An O atom (bonded to 3 In and 1 Ga; 3.10 Å from the defect) at an O vacancy (charge +2; the missing O was bonded to 2 Ga and 1 Zn; nearest metals Zn at 2.3 Å, Ga at 2.5 Å, Ga at 2.7 Å, In at 3.3 Å and Ga at 3.8 Å) in amorphous InGaZnO4 of low density (5.24 g/cm³) was studied in LAK on r2SCAN geometries (remark: such values missed their lab check; a learned potential made the glass; includes a lasting rearrangement of the glass), where its quadrupole coupling C_Q of ¹⁷O equals 3.20 MHz.